{"formula": "pyrite-type ruthenium(IV) sulfide", "sg": "Pa-3", "xc": "r2SCAN", "ε∞": 14.4, "ionic contribution to the dielectric constant": 3.06, "index of refraction": 3.80, "birefringence": 0.000, "reflectance in the transparent region below the gap": 0.340, "electronic polarizability αe [Å³ per formula unit]": 8.72}
{"formula": "O6Sb2W", "sg": "P-1", "case": "holes", "xc": "HSE06+SOC", "thermopower at 600 K for a doping level of 1e+18 cm⁻³ [μV/K]": 688, "thermopower at 600 K for a doping level of 1e+19 cm⁻³ [μV/K]": 490, "thermopower at 600 K for a doping level of 1e+20 cm⁻³ [μV/K]": 294, "thermopower at 600 K for a doping level of 1e+21 cm⁻³ [μV/K]": 115}
{"formula": "Sc2Zr3Fe2", "sg": "C2/m", "xc": "r2SCAN", "average on-site force constant of Sc [N/m]": 82, "average on-site force constant of Zr [N/m]": 117, "average on-site force constant of Fe [N/m]": 95}
{"formula": "As3Sr2Zn2", "sg": "C2/m", "case": "at a temperature of 300 K", "xc": "r2SCAN", "frequency at 50% cumulative lattice thermal conductivity [cm-1]": 41, "frequency at 90% cumulative lattice thermal conductivity [cm-1]": 109}